First-principles data

Q: What does rev-vdW-DF2 give for an ordered monolayer of the silanetriol C8H20O3Si (O-H* + R-Si(OH)3 → O-Si(OH)2R* + H2O, R = octyl) on SiO2(0001) (α-quartz, 9.7 geminal SiOH/nm²) (3.25 molecules per nm², 2 per cell) (remark: the silanes aren't cross-linked)?
A: The number of gauche bonds in the tails is 0 per cell, the mean number of bonds to the surface is 1 per molecule and the mean bond length from the molecule's Si to the surface's O is 1.69 Å.